Simulation summary

Within HSE06, Zr<sub>3</sub>N<sub>2</sub> (R-3m) (under 3 GPa) is found to have a theoretical E<sub>g</sub> of 0.0 eV. In2AlP2As (P3m1) (-1.5% biaxial strain in the (0001) plane) was studied in M06, where its theoretical E<sub>g</sub> equals 2.2 eV. Within LDA, ScAu<sub>4</sub> (I4/m) (+0.8% uniaxial deformation along [110]) is found to have a theoretical E<sub>g</sub> of 0.0 eV. In experiments on unstrained Nb3Si (A15, Pm-3n), the band gap is 0 eV (a metal, no gap). Within WC, A15 Nb3Si (Pm-3n) (+1% uniaxial strain along [110]) is found to have a theoretical E<sub>g</sub> of 0.0 eV.